Simulation summary

| Formula | Symmetry | Theory | Result |
|---|---|---|---|
| Sr4As | Pm-3m | r²SCAN+rVV10 | nearest-neighbour Sr–As distance 3.09 Å; NN Sr–Sr separation 4.36 Å |
| La5PtAg2 | Pbam, #55 | DFT-r2SCAN | nearest-neighbour La–Pt distance 2.81 Å; nearest-neighbour La–Ag distance 3.13 Å |
| NiVBr6 | P-31m | r²SCAN+U+rVV10 | nearest-neighbour V–Br distance 2.48 Å; nearest-neighbour Ni–Br distance 2.53 Å |
| TlSnVCl6 | P312 | r²SCAN+U+rVV10 | nearest-neighbour V–Cl distance 2.40 Å; nearest-neighbour Sn–Cl distance 2.80 Å; nearest-neighbour Tl–Cl distance 3.14 Å |
| NiCuZn | Imm2, #44 | DFT-r2SCAN | nearest-neighbour Cu–Zn distance 2.51 Å; nearest-neighbour Ni–Zn distance 2.51 Å |
| MnGeTe3 | R-3, #148 | r²SCAN+rVV10 | NN Ge–Ge separation 2.40 Å; nearest-neighbour Ge–Te distance 2.59 Å; nearest-neighbour Mn–Te distance 2.84 Å |
| Sc6Mg2Co | Amm2 | DFT-r2SCAN | nearest-neighbour Sc–Co distance 2.62 Å; nearest-neighbour Sc–Mg distance 3.10 Å |
| Li2Pb2CuB4O10 | C2/c, #15 | r²SCAN+U | nearest-neighbour B–O distance 1.34 Å; nearest-neighbour Li–O distance 1.87 Å; nearest-neighbour Cu–O distance 1.93 Å; nearest-neighbour Pb–O distance 2.23 Å |
| ScTaGa | P4/nmm | DFT-r2SCAN | NN Ta–Ta separation 2.78 Å; nearest-neighbour Ta–Ga distance 2.81 Å; nearest-neighbour Sc–Ga distance 2.83 Å |
| NiCoCr4S8 | F-43m | DFT-r2SCAN | nearest-neighbour Co–S distance 2.27 Å; nearest-neighbour Ni–S distance 2.27 Å; nearest-neighbour Cr–S distance 2.40 Å |
| BaAgAs2 | Cmcm, #63 | r²SCAN+rVV10 | NN As–As separation 2.60 Å; nearest-neighbour Ag–As distance 2.64 Å; nearest-neighbour Ba–As distance 3.39 Å |
| AuCrTe2 | R-3m, #166 | r²SCAN+rVV10 | nearest-neighbour Au–Te distance 2.57 Å; nearest-neighbour Cr–Te distance 2.72 Å |